| formula | space group | case | theory | result |
|---|---|---|---|---|
| Ti3Fe2Pd | - | (110)-oriented film, approximately 8 Å thick, indexed in the unit cell of the ordered structure | r²SCAN | density of states N(E) averaged over approximately E_F ± 0.2 eV 0.752 states/eV per atom |
| trigonal ordered Zr0.2Ti0.8Se2 | P-3m1, #164 | - | r²SCAN+D3(BJ) | density of states N(E) averaged over approximately E_F ± 0.4 eV 0.290 states/eV per atom |